HfTi2O6 (space group Cm, No. 8), neutral Ti vacancy (site 2 of 2), 36 atoms per supercell
functional: DFT (r2SCAN)
total magnetization of the cell: 2 Bohr magnetons
highest spin moment of any atom: 0.726 Bohr magnetons

ordered Zr0.25Ti0.75Se2, neutral Ti vacancy in a sheet, 36 atoms per supercell
functional: DFT-PBEsol
remark: doubtful: the moment doesn't fit the electron count, so bands are partly filled on this k-mesh
total magnetization of the cell: 1.5 Bohr magnetons
highest spin moment of any atom: 0.251 Bohr magnetons

MnCo2Sn (space group Fm-3m, No. 225), Cu incorporated on the Co sublattice, 1 of 16 replaced
functional: DFT-PBEsol
remark: doubtful
total magnetization of the cell: 39.53 Bohr magnetons

Pd2P2O7 (space group C2/c, No. 15), Au incorporated on the Pd sublattice (site 2 of 2), 1 of 8 replaced
functional: r²SCAN+rVV10
total magnetization of the cell: 1 Bohr magnetons
highest spin moment of any atom: 0.549 Bohr magnetons

ordered In0.25Al0.75P (space group P-4m2, No. 115), neutral In vacancy, 64 atoms per supercell
functional: r²SCAN+D3(BJ)-ATM
total magnetization of the cell: 1.001 Bohr magnetons
highest spin moment of any atom: 0.132 Bohr magnetons

ordered Cs0.2Rb0.8I (space group Immm, No. 71), Te incorporated on the I sublattice (site 1 of 3), 1 of 15 replaced
functional: DFT-PBEsol
total magnetization of the cell: 1 Bohr magnetons

ZnTe (space group F-43m), Zr substituting for Zn, 1 in 16
functional: DFT (r2SCAN)
total magnetization of the cell: 2 Bohr magnetons
highest spin moment of any atom: 1.187 Bohr magnetons

MgZn2S3 (space group Cm, No. 8), In incorporated on the Zn sublattice, 1 of 10 replaced
functional: DFT (LDA)
total magnetization of the cell: 0.917 Bohr magnetons
highest spin moment of any atom: 0.279 Bohr magnetons

Sb2Se2Te (space group R-3m), Pt substituting for Sb, 1 in 26
functional: DFT (r2SCAN)
total magnetization of the cell: 1 Bohr magnetons
highest spin moment of any atom: 0.297 Bohr magnetons

LaFe3Ge2 (space group P6_3/mmc, No. 194), neutral interstitial N atom, 36 atoms per supercell
functional: DFT-PBEsol
remark: doubtful
total magnetization of the cell: 28.16 Bohr magnetons

KTlO2 (space group R-3m, No. 166), Cd incorporated on the Tl sublattice, 1 of 13 replaced
functional: DFT (LDA)
total magnetization of the cell: 1 Bohr magnetons
highest spin moment of any atom: 0.128 Bohr magnetons

Fr4AuCl3 (space group Cmmm, No. 65), neutral native Au interstitial, 32 atoms per supercell
functional: r²SCAN+rVV10
total magnetization of the cell: 1 Bohr magnetons
highest spin moment of any atom: 0.137 Bohr magnetons